Calculated properties

When Ca2OBrI (space group C2/m) is calculated with r2SCAN meta-GGA, the heat of formation is -2.60 eV atom⁻¹.
We ran PET-OMAD-S (machine-learned potential) on MgGeN2 (space group P3m1) and found that its heat of formation is -0.49 eV atom⁻¹.
We ran rVV10 on HfZrTiTeS5 (space group P1) and found that its heat of formation is -1.45 eV atom⁻¹.
We ran r2SCAN-L on KRhSe2 (space group R-3m) and found that its heat of formation is -0.82 eV atom⁻¹.
We ran TM on In6Sb3Te2Se (space group C2/m) and found that its heat of formation is -0.20 eV atom⁻¹.
We ran HSE06 hybrid DFT on NaAgMgSiTe4 (space group I-4) and found that its heat of formation is -0.56 eV atom⁻¹.
When Na2AsF5 (space group I4mm) is calculated with r2SCAN meta-GGA, the heat of formation is -2.52 eV atom⁻¹.
When Zn6MgS6Se (space group R3m) is calculated with r2SCAN meta-GGA, the heat of formation is -1.06 eV atom⁻¹.
We ran r2SCAN meta-GGA on Ra2SO (space group Imm2) and found that its heat of formation is -2.28 eV atom⁻¹.
We ran PET-MAD-S 1.6 (machine-learned potential) on BaSr3SnGe3 (space group Pmm2) and found that its heat of formation is -0.74 eV atom⁻¹.
When TiMo2VSi4 (space group Pmm2) is calculated with AM05 (remark: doubtful: it includes the strain energy of another functional's geometry), the heat of formation is -0.43 eV atom⁻¹.
We ran vdW-DF2 on LaAuZn3 (space group I4mm) and found that its heat of formation is -0.51 eV atom⁻¹.
When Ti3Ta2NbV3Ru3 (space group Cmm2) is calculated with optB86b-vdW (remark: doubtful: it includes the strain energy of another functional's geometry), the heat of formation is -0.32 eV atom⁻¹.
We ran r2SCAN-L on HfCuIn (space group P63/mmc) (remark: doubtful: it includes the strain energy of another functional's geometry) and found that its heat of formation is -0.13 eV atom⁻¹.
When Nb3W3AlSn (space group R3) is calculated with OFR2, the heat of formation is -0.07 eV atom⁻¹.
We ran r2SCAN meta-GGA on α-WB and found that its heat of formation is -0.38 eV atom⁻¹. Experimentally, WB (I41/amd) has a formation enthalpy of -63 kJ/mol (α, tetragonal Bg α-MoB-type, 298 K).